Calculated properties

compound	space group	case	method	density of states within about 0.4 eV of the Fermi level [states/eV per atom]
CaCoGa4	P21/m	neutral calcium interstitial, supercell of 24 atoms	HSE06 hybrid DFT	0.303